Within r²SCAN+rVV10, against HSE06's band edges, the point defect C<sub>O</sub> in beta-vanadium pentoxide is found to have a peak emission energy E<sub>em</sub> of the defect of 0.83 eV and a classical barrier for nonradiative carrier capture of 0.14 eV. ThCr2Si2-type SrCo<sub>2</sub>Si<sub>2</sub> was studied in DFT-r2SCAN, where its ΔH<sub>f</sub> equals -0.45 eV per atom. Ce<sub>2</sub>Ni<sub>2</sub>Zn (space group Immm) was studied in r²SCAN+rVV10, where its modulus of rigidity (G) equals 19 GPa and its E equals 52 GPa. Within DFT-r2SCAN, Y<sub>3</sub>Co<sub>13</sub>B<sub>2</sub> (space group P6/mmm) is found to have a largest atom-resolved magnetic moment of 1.92 μB, a net magnetization of 0.88 T, an unsigned degree of spin polarisation at E<sub>F</sub> of 67 % and an energy by which FM order is favored over the best competing order of 4 meV per magnetic atom. Within DFT-r2SCAN, HfNb<sub>2</sub>C<sub>2</sub> (space group Immm) is found to have a calculated band gap of 0.00 eV. Within DFT-r2SCAN, HfMoC2 (space group R3m) is found to have a modulus of rigidity (G) of 200 GPa and an E of 490 GPa. Nd3GaO6 (space group Cmc21) was studied in HSE06 with spin-orbit coupling where it matters, over all directions (remark: without spin-orbit coupling), where its m<sub>e</sub>* equals 0.48 m_e. ZnIn<sub>2</sub>SnSb<sub>4</sub> (space group I-42m) was studied in r²SCAN+rVV10, where its density equals 5.69 g/cc, its decomposition energy (negative if stable) equals 5 meV per atom and its energy of cohesion equals 2.84 eV per atom. Ta<sub>3</sub>W<sub>13</sub> (space group Amm2) was studied in DFT-r2SCAN, where its modulus of rigidity (G) equals 141 GPa and its E equals 365 GPa. Rb<sub>2</sub>PdF<sub>5</sub> (space group P4/mmm) was studied in r²SCAN+rVV10, where its density equals 4.16 g/cc and its energy of cohesion equals 3.69 eV per atom. K<sub>3</sub>NbSe<sub>4</sub> (space group Pnma) was studied in DFT-HSE06, where its calculated band gap equals 2.66 eV. The (102) surface plane of AgZn<sub>2</sub>InPo<sub>4</sub> (space group I-42m) was studied in DFT-r2SCAN, where its surface formation energy equals 0.24 J/m^2. CuI3 (space group P-1) was studied in r²SCAN+rVV10, where its density equals 5.45 g/cc and its energy of cohesion equals 2.21 eV per atom. ScAsS (space group Pnma) was studied in DFT-r2SCAN, where its atomic volume equals 19.8 Å^3/atom. Within r²SCAN+U, MnO2 (space group I4/m) is found to have a ΔH<sub>f</sub> of -1.83 eV per atom. In experiments on MnO2 (pyrolusite, P42/mnm), the formation enthalpy is -520.03 kJ/mol (298 K). MgZn<sub>3</sub>Te<sub>4</sub> (space group P-43m) was studied in DFT-r2SCAN (remark: no self-trapped carrier was found), where its self-trapping energy of the hole polaron equals 0.00 eV. Within DFT-r2SCAN, Lu2RuSn2 (space group Pbam) is found to have a weighted surface energy of the Wulff shape of 1.18 J/m^2, a surface area fraction of the dominant form on the equilibrium crystal shape of 32.1 %, a Wulff shape flatness of 1.06, an elongation of the equilibrium morphology of 1.22, a degree of sphericity of the equilibrium crystal habit of 0.95 and a formation energy ΔE<sub>f</sub> for a 5 nm crystallite of -0.379 eV per atom. double perovskite barium indium tantalate was studied in DFT-HSE06, where its calculated smallest valence-to-conduction band separation at the same k-point equals 5.93 eV and its calculated electronic band gap E<sub>g</sub> with SOC included equals 5.84 eV. The (10-14) surface of Sc2SnS (space group R-3m) was studied in r²SCAN+rVV10, where its work function Φ equals 3.84 eV. Y<sub>2</sub>AsO (space group Pmmn) was studied in r²SCAN+rVV10, for its lowest face, where its E<sub>surf</sub> equals 1.05 J/m^2 and its workfunction ϕ equals 3.89 eV. The (21-31) surface plane of Sr<sub>2</sub>Pt<sub>7</sub>In<sub>12</sub> (space group P-6) was studied in PET-MAD, on structures that it relaxed and DFT didn't (remark: on the Pt2In side of (21−31), next to Pt), where its energy barrier for dissociating gaseous CH<sub>4</sub> on the surface from a machine learning force field (MLFF), with structures optimised by the same model equals 0.95 eV, its energy barrier for CH<sub>4</sub>(ads) dissociation from a machine learning force field (MLFF), with structures optimised by the same model equals 1.26 eV, its transition-state energy for CH<sub>4</sub> dissociation (MLIP energies and geometries) equals 0.95 eV and its CH<sub>4</sub> dissociation final-state energy E<sub>FS</sub> (adjacent fragments, ML potential energies and geometries) equals 0.32 eV. Within DFT-PBEsol, Sc<sub>32</sub>OsSb<sub>31</sub> (space group Im-3m) is found to have a magnetic moment of 0.00 Bohr magnetons per atom. Within HSEsol, Ba<sub>7</sub>CdAs<sub>16</sub>S<sub>32</sub> (space group P1) is found to have a magnetic moment of 0.00 Bohr magnetons per atom. Within DFT-r2SCAN, ScGa (space group Cmcm) is found to have an elongation of the equilibrium morphology of 1.08, a Wulff shape flatness of 1.181, a surface area fraction of the dominant form on the equilibrium crystal shape of 51 %, a weighted surface energy of the Wulff shape of 1.20 J/m^2, a formation energy ΔE<sub>f</sub> for a 5 nm crystallite of -0.482 eV per atom and a degree of sphericity of the equilibrium crystal habit of 0.89.